Calculated properties

With transition-state theory on r²SCAN+rVV10, we obtain for the reaction [C2H5O]* + MoOCl4 → Cl* + [C2H5O]MoOCl3 at a full inhibitor layer of ethanol (bound by EtOH + OH* → C2H5O* + H2O; 5.4 per nm²) on amorphous Al2O3 with 7.2 OH per 100 Å² of surface (lateral cell area 1.11 nm², under 10 Pa of gas) (remark: not checked against measurements; from a constrained structure, not a true saddle; one patch of a glass that a learned potential made; the slab has a lower form; with estimated vibrations) a log10 of the net rate per site in s⁻¹, ignoring competing reactions (250 °C) of 1.2, a log10 of the net rate per site in s⁻¹, ignoring competing reactions (400 °C) of 0.9 and a log10 of the net rate per site in s⁻¹, ignoring competing reactions (550 °C) of 0.8.

Calculations on the reaction O-H* + MoOF4 → O-MoOF3* + HF on amorphous SiO2 with 4.1 OH per 100 Å² of surface (lateral cell area 1.45 nm², under 10 Pa of gas) with transition-state theory on ωB97M-V//r²SCAN+rVV10 (remark: r2SCAN+rVV10 missed its lab check on sticking probabilities; one patch of a glass that a learned potential made; the slab has a lower form) yield a log10 of the net rate per site in s⁻¹, ignoring competing reactions (150 °C) of 4.1, a log10 of the net rate per site in s⁻¹, ignoring competing reactions (250 °C) of 3.5, a log10 of the net rate per site in s⁻¹, ignoring competing reactions (350 °C) of 2.9 and a log10 of the net rate per site in s⁻¹, ignoring competing reactions (450 °C) of 2.4.

With transition-state theory on rev-vdW-DF2//r²SCAN+rVV10, we obtain for the reaction Ru(tmm)(CO)3 → Ru(tmm)(CO)2* + CO* (Ru(tmm)(CO)3 = tricarbonyl(trimethylenemethane)ruthenium) at a full inhibitor layer of acetylacetone (enol) (bound by Hacac → C5H7O2* + ½ H2; 2.7 per nm²), less one molecule per cell, on clean copper (111) surface (lateral cell area 1.48 nm², under 10 Pa of gas) (remark: not checked against measurements; an unconfirmed saddle; the inhibitors move aside, over an unknown barrier; the product can fall back, so it assumes a further step that takes 1 s; with estimated vibrations) a log10 of the net rate per site in s⁻¹, ignoring competing reactions (150 °C) of -2.8, a log10 of the net rate per site in s⁻¹, ignoring competing reactions (250 °C) of -4.8 and a log10 of the net rate per site in s⁻¹, ignoring competing reactions (350 °C) of -6.1.

With transition-state theory on rev-vdW-DF2//r²SCAN+rVV10, we obtain for the reaction Hf(NMe2)4 → C8H23HfN4* + H* (by C-H scission; Hf(NMe2)4 = tetrakis(dimethylamido)hafnium) at a full inhibitor layer of bis(dimethylamino)dimethylsilane (bound by SiMe2(NMe2)2 → SiC6H17N2* + ½ H2; 1.9 per nm²), less one molecule per cell, on bare Ru(0001) (1.57 nm² cell, gas at 10 Pa) (remark: not checked against measurements; an unconfirmed saddle; assumes that the H is carried off; with estimated vibrations) a log10 of the net rate per site in s⁻¹, ignoring competing reactions (150 °C) of -2.0, a log10 of the net rate per site in s⁻¹, ignoring competing reactions (250 °C) of -2.9 and a log10 of the net rate per site in s⁻¹, ignoring competing reactions (350 °C) of -3.5.

With transition-state theory on rev-vdW-DF2//r²SCAN+rVV10, we obtain for the reaction Mo(PhEt)2 → C16H19Mo* + H* (by C-H scission; Mo(PhEt)2 = bis(ethylbenzene)molybdenum) at a full inhibitor layer of butanethiol (bound by BuSH → C4H9* + S* + ½ H2; 2.7 per nm²), less one molecule per cell, on clean tungsten (110) surface (lateral cell area 1.48 nm², under 10 Pa of gas) (remark: not checked against measurements; a structure isn't fully relaxed; assumes that the H is carried off; with estimated vibrations) a log10 of the net rate per site in s⁻¹, ignoring competing reactions (150 °C) of 4.2, a log10 of the net rate per site in s⁻¹, ignoring competing reactions (250 °C) of 4.1 and a log10 of the net rate per site in s⁻¹, ignoring competing reactions (350 °C) of 4.0.

With transition-state theory on optB88-vdW//r²SCAN+rVV10, we obtain for the reaction C7H5O2* + H* → C6H6 + CO2* at a full inhibitor layer of benzoic acid (bound by PhCOOH + NH2* → C7H5O2* + NH3; 4.3 per nm²) on a-Si3N4 surface bearing 4.3 NH2 groups and 4.3 NH groups per nm² (slab cell with a surface area of 1.16 nm²) (remark: r2SCAN+rVV10 missed its lab check on layers' densities and losses; its edge-sharing tetrahedra may be unusually reactive; one patch of a glass that a learned potential made; the loss may only thin the layer; the slab has a lower form; with estimated vibrations) a log10 of the net rate per site in s⁻¹, ignoring competing reactions (150 °C) of -29.8, a log10 of the net rate per site in s⁻¹, ignoring competing reactions (250 °C) of -21.5, a log10 of the net rate per site in s⁻¹, ignoring competing reactions (350 °C) of -15.8 and a log10 of the net rate per site in s⁻¹, ignoring competing reactions (450 °C) of -11.8.

With transition-state theory on rev-vdW-DF2//r²SCAN+rVV10, we obtain for the reaction Hf(NMe2)4 → HfC8H24N4(H)* (in which the surface's O-H bond parts, with what it took from the surface in brackets; Hf(NMe2)4 = tetrakis(dimethylamido)hafnium) at a full inhibitor layer of trimethoxy(phenyl)silane (bound by SiPh(OMe)3 + H* → SiC8H11O2* + CH4O; 2.5 per nm²) on amorphous HfO2 with 6.7 OH per 100 Å² of surface (lateral cell area 1.19 nm², under 10 Pa of gas) (remark: not checked against measurements; a product has no bond to the surface, and might desorb; a surface atom is drawn up, over an unknown barrier; an unconfirmed saddle; one patch of a glass that a learned potential made; the product can fall back, so it assumes a further step that takes 1 s; with estimated vibrations) a log10 of the net rate per site in s⁻¹, ignoring competing reactions (150 °C) of -32.7, a log10 of the net rate per site in s⁻¹, ignoring competing reactions (250 °C) of -30.4 and a log10 of the net rate per site in s⁻¹, ignoring competing reactions (350 °C) of -28.9.

With transition-state theory on r²SCAN+rVV10, we obtain for the reaction MoO2Cl* + H2 → (MoO2Cl·H2)* (with its H-H bond parted) on TiN(111), with a full layer of O in the places of the next N, and H on one O in three, carrying the product of O-H* + MoO2Cl2 → O-MoO2Cl* + HCl (lateral cell area 0.93 nm², under 10 Pa of gas) (remark: not checked against measurements; includes a surface proton's move; other bonds change too; with estimated vibrations) a log10 of the net rate per site in s⁻¹, ignoring competing reactions (150 °C) of -19.7, a log10 of the net rate per site in s⁻¹, ignoring competing reactions (250 °C) of -15.5, a log10 of the net rate per site in s⁻¹, ignoring competing reactions (350 °C) of -12.6 and a log10 of the net rate per site in s⁻¹, ignoring competing reactions (450 °C) of -10.5.